Computed values

Crystal	Case	Theory	Remark	IIR per cell (E ⊥ surface) [km/mol]
SiO₂(101) (α-cristobalite, 4.9 single silanols/nm²)	band of the Si-O stretch of O bonded to Hf and Si (mixed with the symmetric N-C stretch of CH3 bonded to N; the lower in wavenumber of 2 such; one mode per cell) at the reacting site after the step Hf-O-H* + SiH(NMe2)3 → Hf-O-SiH(NMe2)2* + HNMe2 (earlier: HfCl4 binds at O-H and loses Cl as HCl, then H2O replaces the grafted group's Cl with OH, releasing HCl (three times)), A_cell = 1.6 nm²	rev-vdW-DF2	not checked against measurements; the product may have lower forms	190